Calculated properties

* amorphous solid Ti₃₆Si₂₄N₄₀, melt-quenched, static structure: PBEsol + Kubo-Greenwood (remark: the same calculation in r2SCAN missed its lab check on glasses; the true value may be far higher, owing to localization; glasses richer in Si come out far too low; quenched so fast that a real film may be bonded otherwise; not fully relaxed; a learned potential made the glass) residual resistivity 301 micro-ohm cm
* amorphous solid Ti₃₆Al₂₄C₄₀, melt-quenched, static structure: PBEsol + Kubo-Greenwood (remark: the same calculation in r2SCAN missed its lab check on glasses; some light atoms bonded to each other; not fully relaxed; a learned potential made the glass) residual resistivity 246 micro-ohm cm
* amorphous Ta48C12N40, melt-quenched, atoms at rest: PBEsol + Kubo-Greenwood (remark: the same calculation in r2SCAN missed its lab check on glasses; the true value may be far higher, owing to localization; some light atoms bonded to each other; a learned potential made the glass) residual resistivity 287 micro-ohm cm
* amorphous solid Cr₃Si, melt-quenched, ferromagnetic initial moments, static lattice, two-current model: PBEsol + Kubo-Greenwood (remark: this method missed its lab check on glasses; spin mixing could raise it; from only one cell; a learned potential made the glass) residual resistivity 142 micro-ohm cm
* amorphous solid Ti₅₄Al₃₆O₁₀, melt-quenched, static structure: PBEsol + Kubo-Greenwood (remark: the same calculation in r2SCAN missed its lab check on glasses; a learned potential made the glass) residual resistivity 201 micro-ohm cm
* TiSi₂ (titanium disilicide) (space group Fddd, no. 70), Pd randomly substituted for Ti, concentration 9% on the titanium sublattice, 2.9 per 100 sites overall, frozen ions, orientationally averaged: LDA + Kubo-Greenwood on PBEsol geometries residual resistivity ρ0 122 micro-ohm cm, ρ_res/c (c = defect concentration) 43 μΩ cm per % of sites
* NiSi₂ (nickel disilicide) (space group Fm3̄m, no. 225), Cl randomly substituted for Si, concentration 9% on the silicon sublattice, 5.8 per 100 sites overall, frozen ions, orientationally averaged: r²SCAN + Kubo-Greenwood on PBEsol geometries (remark: many defects may have changed form on relaxing) residual resistivity ρ0 136 micro-ohm cm, ρ_res/c (c = defect concentration) 23 μΩ cm per % of sites
* TiSi (space group Pnma), randomly placed Si vacancies, 6.2 per 100 lattice sites, or 12% of the Si sites, begun with parallel moments, atoms at rest, averaged over directions, two spin channels in parallel: PBEsol + Kubo-Greenwood (remark: spin mixing could raise it; may be somewhat high, as the method gives the perfect crystal a resistivity too; the host has few or slow carriers, so it may be off severalfold; relaxed without spin) residual resistivity ρ0 158 micro-ohm cm, ρ_res/c (c = defect concentration) 25 μΩ cm per % of sites